PET-OMat-S+D3(BJ) (machine-learned potential) predicts that a sheet of ZrPI (space group P3m1) (2 layers) has a cleavage energy of 0.50 J/m2. PET-OMAD-S (machine-learned potential) predicts that rhombohedral ZrBe₅ (space group R32) has a volume of 11.5 Å³/atom.